Relaxed structures from a DFT study of atomic Cl adsorbed on Ni/Si-terminated NiSi(111) precovered with 1.9 (EtCp) per nm²

They can include metastable forms and reference structures, such as a clean host or a free molecule. Learned potentials proposed many of the starting structures, and made any amorphous part.

A slab (C21ClH27Ni56Si64), relaxed in rev-vdW-DF2 with the first 68 atoms held:
169
Lattice="12.7812 0 0 -2.3901 12.0786 0 0 0 27.5" pbc="T T F"
Si 12.391 1.375 6
Si 5.402 4.395 6
Si 11.195 7.415 6
Si 4.207 10.434 6
Ni 7.761 0.351 6.214
Ni 0.773 3.371 6.214
Ni 6.566 6.391 6.214
Ni -0.422 9.41 6.214
Si 2.795 2.331 6.349
Si 8.588 5.351 6.349
Si 1.6 8.37 6.349
Si 7.393 11.39 6.349
Si 8.068 2.721 6.425
Si 1.08 5.741 6.425
Si 6.873 8.76 6.425
Si -0.115 11.78 6.425
Ni 10.09 1.681 6.56
Ni 3.102 4.701 6.56
Ni 8.895 7.721 6.56
Ni 1.907 10.74 6.56
Si 5.46 0.657 6.774
Si 11.253 3.677 6.774
Si 4.265 6.697 6.774
Si 10.058 9.716 6.774
Ni 4.741 2.824 7.511
Ni 10.534 5.844 7.511
Ni 3.546 8.863 7.511
Ni 9.339 11.883 7.511
Ni 1.213 1.257 7.78
Ni 7.007 4.277 7.78
Ni 0.018 7.296 7.78
Ni 5.811 10.316 7.78
Si 7.483 0.404 8.517
Si 0.494 3.424 8.517
Si 6.288 6.443 8.517
Si -0.701 9.463 8.517
Ni 8.646 2.4 8.731
Ni 1.658 5.42 8.731
Ni 7.451 8.439 8.731
Ni 0.463 11.459 8.731
Si 10.668 1.36 8.866
Si 3.16 1.75 8.942
Si 3.68 4.379 8.866
Si 8.953 4.77 8.942
Si 9.473 7.399 8.866
Si 1.965 7.789 8.942
Si 2.485 10.419 8.866
Si 7.758 10.809 8.942
Ni 5.182 0.71 9.077
Ni 10.975 3.73 9.077
Ni 3.987 6.749 9.077
Ni 9.78 9.769 9.077
Si 6.345 2.706 9.291
Si -0.643 5.725 9.291
Si 5.15 8.745 9.291
Si -1.838 11.765 9.291
Ni -0.167 1.853 10.028
Ni 5.627 4.873 10.028
Ni -1.362 7.892 10.028
Ni 4.432 10.912 10.028
Ni 9.087 0.286 10.296
Ni 2.099 3.305 10.296
Ni 7.892 6.325 10.296
Ni 0.903 9.345 10.296
Si 8.368 2.453 11.033
Si 1.38 5.472 11.033
Si 7.173 8.492 11.033
Si 0.185 11.512 11.033
Ni 8.341 10.502 11.244
Ni 3.733 1.45 11.283
Ni 9.537 4.464 11.272
Ni 2.546 7.493 11.263
Si 5.723 0.355 11.427
Si 11.558 3.378 11.43
Si 4.058 3.785 11.43
Si 4.532 6.402 11.417
Si 9.834 6.832 11.427
Si 10.342 9.438 11.416
Si 2.857 9.823 11.448
Si 11.044 0.763 11.499
Ni 6.085 2.706 11.561
Ni -0.929 5.744 11.57
Ni 4.885 8.76 11.573
Ni -2.101 11.789 11.6
Si 1.444 1.728 11.75
Si 7.25 4.732 11.734
Si 6.076 10.769 11.728
Si 0.275 7.733 11.761
Ni 7.637 0.872 12.59
Ni 0.705 3.908 12.59
Ni 6.427 6.921 12.601
Ni -0.53 9.909 12.599
Ni 9.938 2.343 12.824
Ni 2.957 5.307 12.81
Ni 8.728 8.384 12.808
Ni 1.732 11.342 12.823
Ni 4.613 3.334 13.619
Si 9.14 4.379 13.647
Ni 10.268 6.423 13.629
Si 8.011 10.454 13.644
Ni 11.593 0.422 13.729
Si 3.377 1.308 13.67
Si 2.209 7.353 13.671
Ni 3.38 9.392 13.655
Ni 1.062 1.722 13.912
Ni 6.851 4.69 13.885
Ni -0.132 7.557 13.917
Ni 5.673 10.731 13.864
Si 6.776 2.482 14.012
Si 11.866 2.811 14.031
Si -0.579 5.321 13.961
Si 4.816 5.668 14.036
Si 5.536 8.527 14.028
Si 10.655 8.704 14
Si -1.353 11.587 14.023
Si 3.629 11.704 14.041
Si 9.323 0.63 14.217
Si 2.407 3.584 14.222
Si 8.073 6.709 14.229
Si 1.135 9.609 14.235
C 7.123 1.637 15.729
C 5.88 7.675 15.746
C -1.046 10.693 15.72
C 6.193 0.398 15.832
C 4.986 6.408 15.834
C 10.787 9.466 15.79
C 8.558 1.076 15.949
C 7.328 7.149 15.967
C 0.372 10.094 15.958
H 9.794 9.708 16.2
H 5.209 0.63 16.27
Cl 2.156 3.984 16.295
H 3.997 6.592 16.28
H 9.215 1.788 16.474
H 6.885 2.365 16.526
H 7.969 7.874 16.495
H 5.618 8.392 16.546
H 7.6 10.546 16.468
H 1.045 10.788 16.491
H -1.282 11.411 16.528
H 9.072 4.952 16.605
C 5.843 5.425 16.576
C -1.206 8.458 16.574
C 4.634 11.486 16.595
C 7.131 5.834 16.684
H 1.987 7.842 16.678
C 0.097 8.809 16.701
C 5.938 11.853 16.679
H 5.454 4.474 16.951
H 11.141 7.53 16.951
H 4.23 10.548 16.983
C 8.264 5.117 17.347
C 7.054 11.06 17.288
H 10.98 0.528 17.427
H 0.311 6.075 17.387
C 1.183 8.069 17.409
H 7.928 4.12 17.677
H 6.629 10.261 17.919
C 0.735 6.789 18.108
H 1.654 8.76 18.135
C 8.065 11.893 18.08
H 9.21 6.884 18.234
C 8.847 5.891 18.539
H 8.826 11.244 18.538
H 1.584 6.295 18.601
H 9.964 0.384 18.884
H -0.027 7.003 18.873
H 9.695 5.346 18.977
H 8.088 6.036 19.321

A slab (C21ClH27Ni56Si64), relaxed in rev-vdW-DF2 with the first 68 atoms held:
169
Lattice="12.7812 0 0 -2.3901 12.0786 0 0 0 27.5" pbc="T T F"
Si 12.391 1.375 6
Si 5.402 4.395 6
Si 11.195 7.415 6
Si 4.207 10.434 6
Ni 7.761 0.351 6.214
Ni 0.773 3.371 6.214
Ni 6.566 6.391 6.214
Ni -0.422 9.41 6.214
Si 2.795 2.331 6.349
Si 8.588 5.351 6.349
Si 1.6 8.37 6.349
Si 7.393 11.39 6.349
Si 8.068 2.721 6.425
Si 1.08 5.741 6.425
Si 6.873 8.76 6.425
Si -0.115 11.78 6.425
Ni 10.09 1.681 6.56
Ni 3.102 4.701 6.56
Ni 8.895 7.721 6.56
Ni 1.907 10.74 6.56
Si 5.46 0.657 6.774
Si 11.253 3.677 6.774
Si 4.265 6.697 6.774
Si 10.058 9.716 6.774
Ni 4.741 2.824 7.511
Ni 10.534 5.844 7.511
Ni 3.546 8.863 7.511
Ni 9.339 11.883 7.511
Ni 1.213 1.257 7.78
Ni 7.007 4.277 7.78
Ni 0.018 7.296 7.78
Ni 5.811 10.316 7.78
Si 7.483 0.404 8.517
Si 0.494 3.424 8.517
Si 6.288 6.443 8.517
Si -0.701 9.463 8.517
Ni 8.646 2.4 8.731
Ni 1.658 5.42 8.731
Ni 7.451 8.439 8.731
Ni 0.463 11.459 8.731
Si 10.668 1.36 8.866
Si 3.16 1.75 8.942
Si 3.68 4.379 8.866
Si 8.953 4.77 8.942
Si 9.473 7.399 8.866
Si 1.965 7.789 8.942
Si 2.485 10.419 8.866
Si 7.758 10.809 8.942
Ni 5.182 0.71 9.077
Ni 10.975 3.73 9.077
Ni 3.987 6.749 9.077
Ni 9.78 9.769 9.077
Si 6.345 2.706 9.291
Si -0.643 5.725 9.291
Si 5.15 8.745 9.291
Si -1.838 11.765 9.291
Ni -0.167 1.853 10.028
Ni 5.627 4.873 10.028
Ni -1.362 7.892 10.028
Ni 4.432 10.912 10.028
Ni 9.087 0.286 10.296
Ni 2.099 3.305 10.296
Ni 7.892 6.325 10.296
Ni 0.903 9.345 10.296
Si 8.368 2.453 11.033
Si 1.38 5.472 11.033
Si 7.173 8.492 11.033
Si 0.185 11.512 11.033
Ni 2.548 7.483 11.245
Ni 3.746 1.446 11.275
Ni 9.531 4.473 11.261
Ni 8.332 10.511 11.285
Si 5.765 0.356 11.43
Si 11.045 0.766 11.432
Si 11.52 3.383 11.417
Si 4.041 3.814 11.42
Si 4.55 6.422 11.41
Si 9.846 6.804 11.444
Si 10.326 9.42 11.421
Si 2.862 9.82 11.503
Ni 6.057 2.72 11.563
Ni -0.908 5.74 11.572
Ni 4.889 8.771 11.601
Ni -2.099 11.768 11.563
Si 1.459 1.713 11.732
Si 0.283 7.75 11.729
Si 7.258 4.713 11.78
Si 6.042 10.787 11.754
Ni 7.696 0.886 12.587
Ni 0.634 3.901 12.599
Ni 6.457 6.894 12.606
Ni -0.545 9.933 12.593
Ni 9.945 2.289 12.81
Ni 2.93 5.359 12.803
Ni 8.727 8.337 12.812
Ni 1.758 11.4 12.826
Ni 11.596 0.318 13.626
Si 3.344 1.355 13.65
Ni 4.476 3.398 13.616
Ni 10.38 6.378 13.649
Si 2.222 7.433 13.646
Si 9.204 4.341 13.661
Ni 3.414 9.478 13.737
Si 7.976 10.372 13.676
Ni 1.055 1.669 13.88
Si 6.421 2.309 13.946
Ni -0.115 7.713 13.866
Ni 5.664 10.775 13.92
Si 11.804 2.651 14.039
Ni 6.864 4.553 13.954
Si -0.249 5.51 14.026
Si 4.855 5.687 13.976
Si 10.622 8.688 14.04
Si -1.414 11.54 14.016
Si 3.687 11.871 14.03
Si 5.627 8.558 14.05
Si 9.387 0.573 14.231
Si 2.281 3.682 14.228
Si 8.145 6.616 14.215
Si 1.142 9.692 14.221
C 0.092 4.659 15.745
C 5.956 7.634 15.738
C -1.061 10.696 15.732
C 11.976 3.395 15.837
C 5.021 6.392 15.779
C 10.794 9.454 15.834
C 7.388 7.053 15.946
C 1.539 4.128 15.966
C 0.376 10.139 15.952
H 4.044 6.595 16.246
Cl 9.108 1.021 16.296
H 10.987 3.582 16.28
H 9.81 9.682 16.273
H 9.096 4.833 16.527
H 2.182 4.854 16.49
C 5.852 5.337 16.455
H -0.166 5.378 16.544
H 1.839 7.563 16.478
H 8.046 7.728 16.515
H 1.032 10.854 16.476
H -1.301 11.422 16.53
H 3.26 1.901 16.604
C 0.048 2.413 16.586
C 7.154 5.705 16.586
H 5.715 8.332 16.561
C -1.152 8.465 16.595
C 1.337 2.818 16.691
C 0.149 8.837 16.682
H 5.449 4.376 16.782
H 12.437 1.466 16.965
H 11.229 7.523 16.98
C 8.252 4.927 17.238
C 1.267 8.05 17.297
C 2.467 2.097 17.354
H 7.906 3.902 17.449
H 2.771 9.623 17.498
H 2.118 1.113 17.711
H 0.843 7.233 17.904
C 2.245 8.887 18.127
H 3.471 3.858 18.185
H 9.159 6.603 18.321
C 3.082 2.885 18.52
C 8.771 5.592 18.521
H 3.007 8.243 18.59
H 1.725 9.432 18.93
H 3.917 2.328 18.967
H 9.587 4.999 18.958
H 2.334 3.074 19.304
H 7.971 5.682 19.271
